Calculated properties

- Hf6In2S (space group Fm-3m): PBEsol compression modulus 118 GPa
- KAlTi2O6(010) slab (space group C2/c), film 11.4 angstroms in thickness: MACE-MPA-0 (machine-learned potential) surface energy 1.03 J/m^2
- CaSe2O5(001) slab (space group C2/c), film 5.4 angstroms in thickness: r²SCAN ionization energy 6.72 eV
- InGaSSe2 (space group R3m), free-standing 2D crystal, 2 layers thick: HSEsol (remark: doubtful: the run may have ended in a false, metastable or unconverged electronic or spin state) calculated lowest direct band-gap energy E_dir 0.243 eV